## NaAsS<sub>2</sub> [Cc, No. 9]
r²SCAN results
net magnetic moment: 0.00 μB per atom

## RbCu<sub>3</sub>Br<sub>4</sub> [I222, No. 23]
r2SCAN+rVV10 results
change of the mean refractive index with pressure: 64.96 10⁻³ per GPa
largest acousto-optic figure of merit for longitudinal sound: 134.15 10⁻¹⁵ s³/kg
largest Brillouin figure n⁷p²/ρv: 1153.3 10⁻⁹ m² s/kg

## BeBrCl [Cmmm, No. 65]
r2SCAN+rVV10 results
formation energy: -1.37 eV per atom

## Ga<sub>2</sub>Si<sub>2</sub>O<sub>7</sub> [P-1, No. 2]
r²SCAN results
volume: 11.0 Å³ per atom

## Hg<sub>2</sub>GeSe<sub>2</sub>S<sub>2</sub> [C2, No. 5]
r²SCAN results
formation energy: -0.29 eV per atom

## PdAu<sub>3</sub> [I4/mmm, No. 139]
linear response in PBEsol results
electron-phonon coupling λ: 0.11

## double perovskite Ca<sub>2</sub>InNbO<sub>6</sub>
r2SCAN, of the electrons alone, at long wavelengths results
refractive index: 2.094
birefringence: 0.027

## Sc<sub>3</sub>Mg<sub>5</sub> [Im-3m, No. 229]
r²SCAN results
calculated band gap: 0.00 eV